Computed values

[ωB97M-V/SMD//B3LYP-D4] the aqueous cleavage of the Si-N bond of Si(NH2)(OH)2-NH2 (a cluster model of silicon nitride) by HF with H3O⁺, 3 further explicit waters, etchant at 1 mol/L, its parts already together, associative path (remark: this method missed its lab check): Gibbs free energy of the third intermediate (adduct) relative to the separated reactants at 25 °C = -102.7 kJ/mol, free energy of the Si–O bond-breaking transition state TS4 relative to the isolated reactants at 25 °C = -92.7 kJ/mol, ΔG(separated reactants → adduct Int4) at 25 °C = -116.5 kJ/mol, Gibbs energy of the fifth transition state relative to the separated reactants (Si-N breaks and H transfer, 25 °C) = -68.3 kJ/mol, Gibbs free energy change from the separated reactants to the product complex at 25 °C = -155.6 kJ/mol
[LC-ωPBE-D3(BJ)/SMD//B3LYP-D4] wet-etch reaction in which aqueous HF₂⁻ breaks the Si-Si bond of silicon modeled as a SiH₂(OH)-Si(OH)₃ cluster, 3 extra explicit H2O, [etchant] = 1 M, associative pathway (remark: this method missed its lab check): INT3 free energy at 25 °C referenced to infinitely separated reactants (after bond scission, with a new group on the reaction center) = 88.1 kJ/mol, Gibbs energy of the fourth intermediate relative to the separated reactants (with the bond broken and a new group on the center, 25 °C) = 84.5 kJ/mol, Gibbs free energy of the fifth transition state (2 H transfers) relative to the separated reactants at 25 °C = 79.9 kJ/mol, Gibbs free energy change from the separated reactants to the product complex at 25 °C = -123.5 kJ/mol
[ωB97M-V/C-PCM//B3LYP-D4] the aqueous cleavage of the Si-N bond of Si(OSiH3)2(NH2)-NHSiH3 (a cluster model of silicon oxynitride) by F⁻, 3 further explicit waters, etchant at 1 mol/L, associative path (remark: this method missed its lab check): Gibbs free energy of the third intermediate (adduct) relative to the separated reactants at 25 °C = 26.0 kJ/mol, ΔG(separated reactants → adduct Int4) at 25 °C = 50.6 kJ/mol, relative Gibbs energy of intermediate 5 (adduct, 25 °C, separated reactants = 0) = 68.1 kJ/mol, G_rel of the 6th TS (Si–N bond scission, T = 25 °C, zero at separated reactants) = 66.9 kJ/mol, Gibbs free energy change from the separated reactants to the product complex at 25 °C = 12.6 kJ/mol
[PBE0-D3(BJ)/SMD//B3LYP-D4] Si-N bond-breaking step for H-rich SiN_x:H or polysilazane (cluster model SiH(NH₂)₂-NHSiH₃) reacting with H₃PO₄ in water, 3 extra explicit H2O, [etchant] = 1 M, associative pathway (remark: this method missed its lab check): Gibbs free energy of the third intermediate (adduct) relative to the separated reactants at 25 °C = -48.9 kJ/mol, ΔG(separated reactants → adduct Int4) at 25 °C = -81.8 kJ/mol, relative free energy ΔG of the Si–N bond-breaking transition state TS5 at 25 °C (separated reactants taken as zero) = -60.7 kJ/mol, Gibbs free energy change from the separated reactants to the product complex at 25 °C = -98.4 kJ/mol
[r2SCAN-D4/SMD//B3LYP-D4] reaction of HCl with Ge(OH)F₂–OGe(OH)₃ (model compound for GeO₂) that cleaves the Ge–O linkage in aqueous solution, 3 extra explicit H2O, [preassociated etchant] = 1 M, associative mechanism (remark: this method missed its lab check): Gibbs free energy of the third intermediate (adduct) relative to the separated reactants at 25 °C = -5.6 kJ/mol, free energy of the Ge–O bond-breaking transition state TS4 relative to the isolated reactants at 25 °C = 6.4 kJ/mol, Gibbs free energy change from the separated reactants to the product complex at 25 °C = -7.9 kJ/mol
[LC-ωPBE-D3(BJ)/SMD//B3LYP-D4] Si-N bond scission by aqueous HF in Si(NH₂)F₂-NHSiH₃ (a model cluster for Si3N4), 3 extra explicit H2O, [etchant] = 1 M, associative pathway (remark: this method missed its lab check): Gibbs free energy of the third intermediate (adduct) relative to the separated reactants at 25 °C = -81.3 kJ/mol, free energy of the Si–N bond-breaking transition state TS4 relative to the isolated reactants at 25 °C = -46.9 kJ/mol, Gibbs free energy change from the separated reactants to the product complex at 25 °C = -70.6 kJ/mol
[DLPNO-CCSD(T)/CBS//B3LYP-D4 plus ωB97M-V/SMD solvation] the aqueous cleavage of the Si-N bond of Si(OH)3-NH2 (a cluster model of silicon nitride) by NH2O⁻, 3 further explicit waters, etchant at 1 mol/L, associative path (remark: this method missed its lab check): Gibbs free energy of the third intermediate (adduct) relative to the separated reactants at 25 °C = -14.9 kJ/mol, free energy of the Si–N bond-breaking transition state TS4 relative to the isolated reactants at 25 °C = -11.6 kJ/mol, Gibbs free energy change from the separated reactants to the product complex at 25 °C = -49.3 kJ/mol
[ωB97M-V/C-PCM//B3LYP-D4] H₃PO₄-assisted hydrolysis of the Si–N bond in SiH₂(NH₂)-NHSiH₃ (a cluster model of H-rich nitride or polysilazane) in aqueous solution, 3 extra explicit H2O, [etchant] = 1 M, associative pathway (remark: this method missed its lab check): Gibbs free energy of the third intermediate (adduct) relative to the separated reactants at 25 °C = -15.9 kJ/mol, ΔG(separated reactants → adduct Int4) at 25 °C = -27.6 kJ/mol, relative free energy ΔG of the Si–O bond-breaking transition state TS5 at 25 °C (separated reactants taken as zero) = -3.4 kJ/mol, relative Gibbs energy of intermediate 5 (adduct, 25 °C, separated reactants = 0) = -24.5 kJ/mol, Gibbs free energy change from the separated reactants to the product complex at 25 °C = -39.2 kJ/mol
[PBE0-D3(BJ)/SMD//B3LYP-D4] splitting of SiF₃-OSi(OH)₃ (model cluster for SiO₂) at its Si–O bond by aqueous HF with two etchant molecules taking part, 3 extra explicit H2O, [preassociated etchant] = 1 M, associative mechanism (remark: this method missed its lab check): Gibbs free energy of the third intermediate (adduct) relative to the separated reactants at 25 °C = -0.1 kJ/mol, free energy of the Si–O bond-breaking transition state TS4 relative to the isolated reactants at 25 °C = 7.3 kJ/mol, Gibbs free energy change from the separated reactants to the product complex at 25 °C = -9.6 kJ/mol
[LC-ωPBE-D3(BJ)/SMD//B3LYP-D4] reaction of NH₃ with Si(OSiH₃)(OH)₂–OSiH₃ (model compound for SiO₂) that cleaves the Si–O linkage in aqueous solution, 3 extra explicit H2O, [etchant] = 1 M, associative pathway (remark: this method missed its lab check): Gibbs free energy of the third intermediate (adduct) relative to the separated reactants at 25 °C = 99.0 kJ/mol, free energy of the Si–O bond-breaking transition state TS4 relative to the isolated reactants at 25 °C = 109.4 kJ/mol, Gibbs free energy change from the separated reactants to the product complex at 25 °C = 57.2 kJ/mol
[ωB97M-V/C-PCM//B3LYP-D4] Si–N bond cleavage in the silicon nitride cluster model Si(NH₂)₃-N(SiH₃)₂ by F⁻ with NH₄⁺ in aqueous solution, 3 extra explicit H2O, [preassociated etchant] = 1 M, associative mechanism (remark: this method missed its lab check): Gibbs free energy of the third intermediate (adduct) relative to the separated reactants at 25 °C = -16.9 kJ/mol, free energy of the Si–N bond-breaking transition state TS4 relative to the isolated reactants at 25 °C = 54.5 kJ/mol, Gibbs free energy change from the separated reactants to the product complex at 25 °C = -31.9 kJ/mol
[PBE0-D3(BJ)/SMD//B3LYP-D4] HF₂⁻-induced splitting of the Si–Si linkage in Si(OH)₃-SiH₃ (a molecular model of silicon) in water with NH₄⁺ present, 3 extra explicit H2O, [preassociated etchant] = 1 M, associative mechanism (remark: this method missed its lab check): INT3 free energy at 25 °C referenced to infinitely separated reactants (after bond scission, with a new group on the reaction center) = 54.3 kJ/mol, fourth transition-state free energy with respect to infinitely separated reactants (2 hydrogen transfers, 25 °C) = 67.0 kJ/mol, Gibbs free energy change from the separated reactants to the product complex at 25 °C = -91.4 kJ/mol
[r2SCAN-D4/SMD//B3LYP-D4] Si–C bond-breaking reaction of Si(OH)F₂-CH₂SiH₃ (a cluster modeling SiC or SiCO) with HF₂⁻ in water, 3 extra explicit H2O, [etchant] = 1 M, associative pathway (remark: this method missed its lab check): Gibbs free energy of the third intermediate (adduct) relative to the separated reactants at 25 °C = 5.6 kJ/mol, Gibbs energy of the fourth transition state relative to the separated reactants (Si-C breaks and H transfer, 25 °C) = 93.7 kJ/mol, Gibbs free energy change from the separated reactants to the product complex at 25 °C = -102.8 kJ/mol
[ωB97M-V/SMD//B3LYP-D4] rupture of the Si–N linkage upon H₂F₃⁻ attack on Si(NH₂)₂(OH)–NHSiH₃ (a molecular model of silicon nitride) in aqueous media, 3 extra explicit H2O, [etchant] = 1 M, associative pathway (remark: this method missed its lab check): Gibbs free energy of the third intermediate (adduct) relative to the separated reactants at 25 °C = -80.7 kJ/mol, ΔG(separated reactants → adduct Int4) at 25 °C = -36.7 kJ/mol, ΔG‡ of TS5 measured from the separated reactants (H-transfer step, 25 °C) = -35.2 kJ/mol, relative Gibbs energy of intermediate 5 (adduct, 25 °C, separated reactants = 0) = -44.5 kJ/mol, G_rel of the 6th TS (Si–N bond scission, T = 25 °C, zero at separated reactants) = -38.5 kJ/mol, Gibbs free energy change from the separated reactants to the product complex at 25 °C = -75.3 kJ/mol
[PBE0-D3(BJ)/SMD//B3LYP-D4] splitting of Ti(OH)₃-OTi(OH)₃ (model cluster for TiO₂) at its Ti–O bond by aqueous HF with two etchant molecules taking part, via initial addition of the incoming ligand to the metal, 1 M etchant as a preformed complex, 3 added explicit waters (remark: this method missed its lab check; includes the metal's uptake of water; the metal may hold too few waters; forms with a further bridge, which can be much lower, were left out): third-intermediate free energy relative to infinitely separated reactants (non-water ligand added to the metal, bond still intact, T = 25 °C) = -61.2 kJ/mol, fourth transition-state free energy with respect to infinitely separated reactants (hydrogen transfer, 25 °C) = -25.2 kJ/mol, Gibbs energy of the fourth intermediate relative to the separated reactants (with the bond whole and a new group other than water on the metal, 25 °C) = -27.0 kJ/mol, relative free energy ΔG of the Ti–O bond-breaking transition state TS5 at 25 °C (separated reactants taken as zero) = -20.4 kJ/mol, Gibbs free energy change from the separated reactants to the product complex at 25 °C = -34.3 kJ/mol
[ωB97M-V/C-PCM//B3LYP-D4] the aqueous cleavage of the Si-O bond of Si(OH)F2-OSiH3 (a cluster model of SiO2) by water (helped by acetic acid), 3 further explicit waters, etchant at 1 mol/L, associative path (remark: this method missed its lab check): Gibbs free energy of the third intermediate (adduct) relative to the separated reactants at 25 °C = 42.4 kJ/mol, Gibbs free energy change from the separated reactants to the product complex at 25 °C = 27.8 kJ/mol
[r2SCAN-D4/SMD//B3LYP-D4] the aqueous cleavage of the Si-Si bond of SiHF2-SiH3 (a cluster model of silicon) by HF2⁻, 3 further explicit waters, etchant at 1 mol/L, associative path (remark: this method missed its lab check): INT3 free energy at 25 °C referenced to infinitely separated reactants (after bond scission, with a new group on the reaction center) = 15.4 kJ/mol, Gibbs free energy change from the separated reactants to the product complex at 25 °C = -140.3 kJ/mol
[r2SCAN-D4/SMD//B3LYP-D4] HF₂⁻-induced Si–C bond scission in Si(OH)F₂–CH₃ (low-k OSG cluster model) in aqueous solution, 3 extra explicit H2O, [etchant] = 1 M, associative pathway (remark: this method missed its lab check): Gibbs free energy of the third intermediate (adduct) relative to the separated reactants at 25 °C = 16.1 kJ/mol, Gibbs energy of the fourth transition state relative to the separated reactants (Si-C breaks and H transfer, 25 °C) = 108.0 kJ/mol, Gibbs free energy change from the separated reactants to the product complex at 25 °C = -107.6 kJ/mol
[ωB97M-V/C-PCM//B3LYP-D4] aqueous Ge(OH)₂F-OGe(OH)₃ + F⁻ reaction (Ge–O cleavage, GeO₂ cluster model), 3 extra explicit H2O, [etchant] = 1 M, associative pathway (remark: this method missed its lab check): Gibbs free energy of the third intermediate (adduct) relative to the separated reactants at 25 °C = -12.6 kJ/mol, free energy of the Ge–O bond-breaking transition state TS4 relative to the isolated reactants at 25 °C = -13.3 kJ/mol, Gibbs free energy change from the separated reactants to the product complex at 25 °C = -36.2 kJ/mol
[ωB97M-V/SMD//B3LYP-D4] combined attack of HF(aq) and H₃O⁺(aq) that cleaves the Si–N bond in silicon nitride modeled as the cluster SiF₃-NHSi(OH)₃, 3 extra explicit H2O, [preassociated etchant] = 1 M, associative mechanism (remark: this method missed its lab check): Gibbs free energy of the third intermediate (adduct) relative to the separated reactants at 25 °C = -32.5 kJ/mol, G_rel of TS4 (Si-N scission, H transfer, T = 25 °C, isolated reactants as zero) = 6.1 kJ/mol, Gibbs free energy change from the separated reactants to the product complex at 25 °C = -50.4 kJ/mol
[r2SCAN-D4/SMD//B3LYP-D4] the aqueous cleavage of the Si-N bond of Si(OSiH3)2(OH)-NHSiH3 (a cluster model of silicon oxynitride) by F⁻, 3 further explicit waters, etchant at 1 mol/L, associative path (remark: this method missed its lab check): Gibbs free energy of the third intermediate (adduct) relative to the separated reactants at 25 °C = 33.7 kJ/mol, Gibbs free energy change from the separated reactants to the product complex at 25 °C = -1.1 kJ/mol
[LC-ωPBE-D3(BJ)/SMD//B3LYP-D4] the aqueous cleavage of the Si-O bond of Si(OH)2F-OSiH3 (a cluster model of SiO2) by water (helped by H3PO4), 3 further explicit waters, etchant at 1 mol/L, associative path (remark: this method missed its lab check; a structure keeps a stray imaginary mode): Gibbs free energy of the third intermediate (adduct) relative to the separated reactants at 25 °C = 43.1 kJ/mol
[LC-ωPBE-D3(BJ)/SMD//B3LYP-D4] Ge–O scission in SiGe oxide by F⁻(aq) (cluster model: Ge(OH)₂F-OSiH₃), 3 extra explicit H2O, [etchant] = 1 M, associative pathway (remark: this method missed its lab check): Gibbs free energy of the third intermediate (adduct) relative to the separated reactants at 25 °C = 28.0 kJ/mol, free energy of the Ge–O bond-breaking transition state TS4 relative to the isolated reactants at 25 °C = 33.2 kJ/mol, Gibbs free energy change from the separated reactants to the product complex at 25 °C = -2.3 kJ/mol
[ωB97M-V/C-PCM//B3LYP-D4] Si–O bond scission by OH⁻(aq) in the As-doped oxide cluster model SiF₃-OAs(OH)₂, 3 extra explicit H2O, [etchant] = 1 M, associative pathway (remark: this method missed its lab check): Gibbs free energy of the third intermediate (adduct) relative to the separated reactants at 25 °C = -48.5 kJ/mol, ΔG(separated reactants → adduct Int4) at 25 °C = -26.0 kJ/mol, Gibbs free energy change from the separated reactants to the product complex at 25 °C = -82.9 kJ/mol